Within r²SCAN, B2 O6 Ti1 Zn1 in #14 is found to have a formation energy of -2.57 eV per atom.
Within r2SCAN+rVV10, LaBiSb in Cmce is found to have a formation energy of -0.99 eV per atom.
Within r²SCAN, Ac3 N6 P2 Y1 in #164 is found to have a formation energy of -1.43 eV per atom.
C₁₁H₁₂ClNO₄ in #2 was studied in r2SCAN+rVV10, where its formation energy equals -0.43 eV per atom.
Within r2SCAN+U, Mg1 Mn3 O8 Ti1 in #8 is found to have a formation energy of -2.37 eV per atom.
Dy3 Ga8 Rh3 in #71 was studied in r²SCAN, where its formation energy equals -0.79 eV per atom.
Cl2 I2 K6 O1 in #12 was studied in r2SCAN+rVV10, where its formation energy equals -1.74 eV per atom.
Within r²SCAN, InNbS2 in P-6m2 is found to have a formation energy of -1.04 eV per atom.
Ge1 In2 Pd8 in #71 was studied in r²SCAN, where its formation energy equals -0.46 eV per atom.
Ba2 Bi5 Ge1 in #107 was studied in r2SCAN+rVV10, where its formation energy equals -0.48 eV per atom.
Within r²SCAN, Al1 Bi1 Ca2 O6 in #14 is found to have a formation energy of -2.51 eV per atom.
Within r²SCAN, PtScF6 in P-1 is found to have a formation energy of -2.74 eV per atom.
F8 Sn1 Y2 in #12 was studied in r²SCAN, where its formation energy equals -3.85 eV per atom.
Within r²SCAN, Au3 Nb2 in #139 is found to have a formation energy of -0.14 eV per atom.
Within r2SCAN+U+rVV10, Cs2 I5 Ti1 in #107 is found to have a formation energy of -1.34 eV per atom.
Within r²SCAN, In2 Ir3 S2 in #166 is found to have a formation energy of -0.40 eV per atom.